First-principles data

We ran DFT (PBEsol) on LaCmBr3Cl3 (P-6, no. 174) (+1.5% uniaxial strain parallel to [11-20]) and found that its max. atomic spin moment ms is 6.729 μB, its strain energy is 0.493 meV per atom and its uniaxial stress σ (positive in tension) is 0.466 GPa.